Computed values

Task: estimate the AK13 result for CsKInBi in R3m (at 1 GPa).
Answer: hole mass (harmonic mean over directions) 1.073 m_e